* Ba2YSe3 (C2/m): r2SCAN+rVV10 rms displacement along one axis at 298 K (Ba) 0.100 Å, rms displacement along one axis at 298 K (Y) 0.098 Å, rms displacement along one axis at 298 K (Se) 0.097 Å
* Ca2GaVO6 (P21/c): r²SCAN rms displacement along one axis at 298 K (Ca) 0.085 Å, rms displacement along one axis at 298 K (Ga) 0.062 Å, rms displacement along one axis at 298 K (V) 0.065 Å, rms displacement along one axis at 298 K (O) 0.078 Å
* MgMoN2 (P63/mmc): r²SCAN rms displacement along one axis at 298 K (Mg) 0.060 Å, rms displacement along one axis at 298 K (Mo) 0.039 Å, rms displacement along one axis at 298 K (N) 0.055 Å
* MgAl2Te2Se2 (P1): r2SCAN+rVV10 rms displacement along one axis at 298 K (Mg) 0.127 Å, rms displacement along one axis at 298 K (Al) 0.112 Å, rms displacement along one axis at 298 K (Te) 0.114 Å, rms displacement along one axis at 298 K (Se) 0.114 Å
* wurtzite MgSe (P63mc): r2SCAN+rVV10 rms displacement along one axis at 298 K (Mg) 0.125 Å, rms displacement along one axis at 298 K (Se) 0.116 Å
* Mg2Te3O8 (C2/c): r²SCAN rms displacement along one axis at 298 K (Mg) 0.087 Å, rms displacement along one axis at 298 K (Te) 0.083 Å, rms displacement along one axis at 298 K (O) 0.098 Å
* TaPd5Cu2 (I4/mmm): r²SCAN rms displacement along one axis at 298 K (Ta) 0.068 Å, rms displacement along one axis at 298 K (Pd) 0.070 Å, rms displacement along one axis at 298 K (Cu) 0.082 Å
* Nb3VS6 (P6322): r²SCAN rms displacement along one axis at 298 K (Nb) 0.057 Å, rms displacement along one axis at 298 K (V) 0.066 Å, rms displacement along one axis at 298 K (S) 0.067 Å
* MnPd3O8 (R-3m): r²SCAN rms displacement along one axis at 298 K (Mn) 0.065 Å, rms displacement along one axis at 298 K (Pd) 0.061 Å, rms displacement along one axis at 298 K (O) 0.075 Å
* hydrophilite (CaCl2): r2SCAN+rVV10 rms displacement along one axis at 298 K (Ca) 0.129 Å, rms displacement along one axis at 298 K (Cl) 0.155 Å
* Lu3AlO6 (R-3): r²SCAN rms displacement along one axis at 298 K (Lu) 0.059 Å, rms displacement along one axis at 298 K (Al) 0.062 Å, rms displacement along one axis at 298 K (O) 0.070 Å
* MnZrSe3 (P21/m): r2SCAN+rVV10 rms displacement along one axis at 298 K (Mn) 0.120 Å, rms displacement along one axis at 298 K (Zr) 0.099 Å, rms displacement along one axis at 298 K (Se) 0.097 Å
* CdO (R3m): r²SCAN rms displacement along one axis at 298 K (Cd) 0.130 Å, rms displacement along one axis at 298 K (O) 0.128 Å
* SrTb2S4 (Pnma): r²SCAN rms displacement along one axis at 298 K (Sr) 0.102 Å, rms displacement along one axis at 298 K (Tb) 0.086 Å, rms displacement along one axis at 298 K (S) 0.093 Å
* LaV2Al20 (Fd-3m): r²SCAN rms displacement along one axis at 298 K (La) 0.070 Å, rms displacement along one axis at 298 K (V) 0.060 Å, rms displacement along one axis at 298 K (Al) 0.093 Å
* A15 V3Ga (Pm-3n): r²SCAN rms displacement along one axis at 298 K (V) 0.072 Å, rms displacement along one axis at 298 K (Ga) 0.069 Å
* La3MoO6 (R-3): r2SCAN+U rms displacement along one axis at 298 K (La) 0.074 Å, rms displacement along one axis at 298 K (Mo) 0.066 Å, rms displacement along one axis at 298 K (O) 0.090 Å
* C8H10N4NiO6S2 (P-1): r2SCAN+rVV10 rms displacement along one axis at 298 K (Ni) 0.115 Å, rms displacement along one axis at 298 K (C) 0.115 Å, rms displacement along one axis at 298 K (O) 0.139 Å, rms displacement along one axis at 298 K (N) 0.123 Å, rms displacement along one axis at 298 K (H) 0.172 Å, rms displacement along one axis at 298 K (S) 0.126 Å
* Na2YbGeO4 (I-42m): r²SCAN rms displacement along one axis at 298 K (Na) 0.111 Å, rms displacement along one axis at 298 K (Yb) 0.094 Å, rms displacement along one axis at 298 K (Ge) 0.079 Å, rms displacement along one axis at 298 K (O) 0.102 Å
* TiVO3 (R3c): r2SCAN+U rms displacement along one axis at 298 K (Ti) 0.062 Å, rms displacement along one axis at 298 K (V) 0.061 Å, rms displacement along one axis at 298 K (O) 0.071 Å
* Na2Y2O(BO3)2 (P21/c): r²SCAN rms displacement along one axis at 298 K (Na) 0.121 Å, rms displacement along one axis at 298 K (Y) 0.067 Å, rms displacement along one axis at 298 K (B) 0.076 Å, rms displacement along one axis at 298 K (O) 0.091 Å
* Ca4SbNTe (Cmcm): r2SCAN+rVV10 rms displacement along one axis at 298 K (Ca) 0.099 Å, rms displacement along one axis at 298 K (Sb) 0.090 Å, rms displacement along one axis at 298 K (N) 0.086 Å, rms displacement along one axis at 298 K (Te) 0.095 Å
* Ba3Rh2MoO9 (P63/mmc): r²SCAN rms displacement along one axis at 298 K (Ba) 0.084 Å, rms displacement along one axis at 298 K (Rh) 0.055 Å, rms displacement along one axis at 298 K (Mo) 0.056 Å, rms displacement along one axis at 298 K (O) 0.085 Å
* galenobismutite (PbBi2S4): r2SCAN+rVV10 rms displacement along one axis at 298 K (Pb) 0.138 Å, rms displacement along one axis at 298 K (Bi) 0.121 Å, rms displacement along one axis at 298 K (S) 0.108 Å
* YAB (YAl3(BO3)4): r²SCAN rms displacement along one axis at 298 K (Y) 0.072 Å, rms displacement along one axis at 298 K (Al) 0.059 Å, rms displacement along one axis at 298 K (B) 0.063 Å, rms displacement along one axis at 298 K (O) 0.072 Å
* Ce2SiO4Te (Pbcm): r2SCAN+U rms displacement along one axis at 298 K (Ce) 0.081 Å, rms displacement along one axis at 298 K (Si) 0.067 Å, rms displacement along one axis at 298 K (O) 0.084 Å, rms displacement along one axis at 298 K (Te) 0.089 Å
* HoPS4 (I41/acd): r²SCAN rms displacement along one axis at 298 K (Ho) 0.098 Å, rms displacement along one axis at 298 K (P) 0.091 Å, rms displacement along one axis at 298 K (S) 0.110 Å
* KBaFeO3 (Cmce): r2SCAN+U rms displacement along one axis at 298 K (K) 0.139 Å, rms displacement along one axis at 298 K (Ba) 0.098 Å, rms displacement along one axis at 298 K (Fe) 0.085 Å, rms displacement along one axis at 298 K (O) 0.124 Å
* PbVO3 (P4mm): r2SCAN+U rms displacement along one axis at 298 K (Pb) 0.084 Å, rms displacement along one axis at 298 K (V) 0.071 Å, rms displacement along one axis at 298 K (O) 0.095 Å
* Ga2CrMoO6 (C2/c): r2SCAN+U rms displacement along one axis at 298 K (Ga) 0.065 Å, rms displacement along one axis at 298 K (Cr) 0.059 Å, rms displacement along one axis at 298 K (Mo) 0.058 Å, rms displacement along one axis at 298 K (O) 0.075 Å
* PtCu3 (Pm-3m): r²SCAN rms displacement along one axis at 298 K (Pt) 0.070 Å, rms displacement along one axis at 298 K (Cu) 0.081 Å
* NiMn4O8 (C2/m): r2SCAN+U rms displacement along one axis at 298 K (Ni) 0.073 Å, rms displacement along one axis at 298 K (Mn) 0.068 Å, rms displacement along one axis at 298 K (O) 0.073 Å